## rhombohedral AgH3N3C3O3Cl (R3m)
AM05 results
remark: doubtful
hole mass (harmonic mean over directions): 8.906 m_e

## monoclinic ordered Cs1.5K0.5LiP (Pm)
SOGGA11 results
hole mass (harmonic mean over directions): 2.183 m_e

## monoclinic ordered Bi2S2.5Te0.5 (C2/m)
DFT-r2SCAN results
remark: doubtful
hole mass (harmonic mean over directions): 0.405 m_e

## trigonal LaCaCsI6 (P312)
DFT-HSE06 results
remark: doubtful
hole mass (harmonic mean over directions): 3.134 m_e

## CsCdHgGaSe4 (C2)
DFT-PBEsol results
hole mass (harmonic mean over directions): 1.002 m_e
highest zone-centre vibration of the computed cell: 251.6 cm⁻¹

## hexagonal BiBa2Li2As (P-6m2)
DFT-PBEsol results
hole mass (harmonic mean over directions): 0.225 m_e
shear modulus (Hill average): 25.03 GPa
Young's modulus (Hill average): 60.25 GPa
elastic constant C11: 72.20 GPa
elastic constant C12: 16.31 GPa

## cubic Na2RbP (Fm-3m)
DFT-PBEsol results
hole mass (harmonic mean over directions): 0.272 m_e
shear modulus (Hill average): 10.81 GPa
Young's modulus (Hill average): 28.18 GPa
elastic constant C11: 43.62 GPa
elastic constant C12: 14.11 GPa

## tetragonal CaSr2O2ClBr (I4mm)
DFT-r2SCAN results
remark: doubtful
hole mass (harmonic mean over directions): 1.033 m_e

## cubic TiCs2TeO6 (Fm-3m)
DFT-r2SCAN results
hole mass (harmonic mean over directions): 1.265 m_e

## tetragonal ordered Mg0.5Cd0.25Zn0.25S (P-42m)
DFT (LDA) results
hole mass (harmonic mean over directions): 0.485 m_e
shear modulus (Hill average): 21.75 GPa
Young's modulus (Hill average): 59.00 GPa
highest zone-centre vibration of the computed cell: 358.4 cm⁻¹
energy of mixing from Mg3ZnS4 and Cd3ZnS4 in the P-43m structure: -1.161 meV/atom
Poisson's ratio (Hill average): 0.356

## K2MgZnAu2Se4 (C222)
r2SCAN+D3(BJ) results
hole mass (harmonic mean over directions): 0.436 m_e
highest zone-centre vibration of the computed cell: 304.8 cm⁻¹

## LiBeP (R-3m)
TASK results
hole mass (harmonic mean over directions): 0.372 m_e